DFT results

Fr3FeF6 [Fm-3m] by N12 -> magnetic moment 0.50 μB per atom
Co3PdNi2 [P4/mmm], (110) surface, 3.5 Å film by DFT (PBEsol) -> magnetic moment 1.25 μB per atom
(11-20)-oriented U2AsN2 surface [P-3m1], t_film = 3.8 Å by DFT (PBEsol) -> magnetic moment 0.60 μB per atom
Ti3MoCo2, (101) thin film, around 9 Å thick, {310} surface in the parent cubic setting, substitutional Ir on the outermost Co sites by DFT (PBEsol) -> magnetic moment 0.15 μB per atom
Co2Pd2Ni5, (100) thin film, ≈10-Å-thick layer, indices in the ordered crystal's lattice basis by BEEF-vdW -> magnetic moment 0.86 μB per atom
MgCoO3 [R-3] by optPBE-vdW -> magnetic moment 0.20 μB per atom
YMn2PN [Cmcm] by HSE12s -> magnetic moment 1.52 μB per atom
GdPdBi [F-43m] by PBEsol+U -> magnetic moment 2.34 μB per atom